CaPdAg4 (space group F-43m), -0.5% equibiaxial strain in (111) | PBEsol | average volume per atom: 18.5 A^3/atom